Calculated properties

Crystal & System & Functional & Remark & Result \\
\hline
bixbyite In₂O₃ & Oᵢ–Oᵢ complex, in the q = -2 charge state & DFT (r2SCAN) & such values missed their lab check, which had only other elements & initial-state In 3d binding-energy shift from the perfect crystal (one atom 1.4 Å from the defect's centre) -0.66 eV; initial-state In 3d binding-energy shift from the perfect crystal (one atom 2.3 Å from the defect's centre) -0.75 eV; initial-state In 3d binding-energy shift from the perfect crystal (one atom 2.9 Å from the defect's centre) -0.88 eV; initial-state In 3d binding-energy shift from the perfect crystal (one atom 3.5 Å from the defect's centre) -0.95 eV; initial-state In 3d binding-energy shift from the perfect crystal (one atom 4.0 Å from the defect's centre) -0.48 eV; initial-state In 3d binding-energy shift from the perfect crystal (one atom 4.2 Å from the defect's centre) -0.92 eV \\
InP & O_P defect, in the q = +1 charge state & DFT (r2SCAN) & such values missed their lab check, which had only other elements; one k-point can split like atoms by about 0.3 eV & initial-state In 3d binding-energy shift from the perfect crystal (mean over 4 atoms 2.3 Å from the defect's centre) 0.92 eV; initial-state P 2p binding-energy shift from the perfect crystal (mean over 11 atoms 4.1 Å from the defect's centre) 0.28 eV \\